Sc2W2Si2C (#12) was studied in r2SCAN meta-GGA, where its L* equals 75, its redness (a*) equals -1, its CIELAB b* (+ yellow, − blue) equals 0.00 and its CIELAB chroma C* equals 1.

Within r2SCAN+rVV10, LaY2Te4 (#63) is found to have a L* of 58, a redness (a*) of 0.00, a CIELAB b* (+ yellow, − blue) of -14 and a CIELAB chroma C* of 14.

Within r2SCAN meta-GGA, Hf3ZrN (#71) is found to have a L* of 78, a redness (a*) of 0.00, a CIELAB b* (+ yellow, − blue) of 4 and a CIELAB chroma C* of 4.

Within r2SCAN meta-GGA, Sm2NiGa9Ge2 (P4/nmm) is found to have a L* of 83, a redness (a*) of -1, a CIELAB b* (+ yellow, − blue) of 1 and a CIELAB chroma C* of 2.

ZrSb (#194) was studied in r2SCAN+rVV10, where its L* equals 72, its redness (a*) equals 2, its CIELAB b* (+ yellow, − blue) equals 0.00 and its CIELAB chroma C* equals 2.

Within r2SCAN meta-GGA, La2RhPtIn4 (#38) is found to have a L* of 78, a redness (a*) of 1, a CIELAB b* (+ yellow, − blue) of 0.00 and a CIELAB chroma C* of 1.

Sr2AgAu6Al (#12) was studied in r2SCAN meta-GGA, where its L* equals 83, its redness (a*) equals -1, its CIELAB b* (+ yellow, − blue) equals 2 and its CIELAB chroma C* equals 3.

Within r2SCAN meta-GGA, Sc4CuAg (F-43m) is found to have a L* of 81, a redness (a*) of -5, a CIELAB b* (+ yellow, − blue) of 10 and a CIELAB chroma C* of 11.

Within r2SCAN meta-GGA, Ti4AlSnC2 (#187) is found to have a L* of 74, a redness (a*) of 0.00, a CIELAB b* (+ yellow, − blue) of 4 and a CIELAB chroma C* of 4.

SrPdAu (Imma) was studied in r2SCAN meta-GGA, where its L* equals 81, its redness (a*) equals -1, its CIELAB b* (+ yellow, − blue) equals 5 and its CIELAB chroma C* equals 5.

Ba2Pd6AgSb (#12) was studied in r2SCAN meta-GGA, where its L* equals 78, its redness (a*) equals -2, its CIELAB b* (+ yellow, − blue) equals 1 and its CIELAB chroma C* equals 2.

Within r2SCAN meta-GGA, GdZnIn (#194) is found to have a L* of 76, a redness (a*) of 1, a CIELAB b* (+ yellow, − blue) of 4 and a CIELAB chroma C* of 4.

Within r2SCAN meta-GGA, NbSnSb (Fmmm) is found to have a L* of 77, a redness (a*) of 0.00, a CIELAB b* (+ yellow, − blue) of -1 and a CIELAB chroma C* of 1.

LaPdAu2Zn2 (#65) was studied in r2SCAN meta-GGA, where its L* equals 77, its redness (a*) equals 7, its CIELAB b* (+ yellow, − blue) equals 8 and its CIELAB chroma C* equals 10.

YPd3Ga4 (#123) was studied in r2SCAN meta-GGA, where its L* equals 83, its redness (a*) equals 3, its CIELAB b* (+ yellow, − blue) equals 12 and its CIELAB chroma C* equals 12.

Within r2SCAN meta-GGA, AgAu5Si (#123) is found to have a L* of 89, a redness (a*) of -1, a CIELAB b* (+ yellow, − blue) of 16 and a CIELAB chroma C* of 16.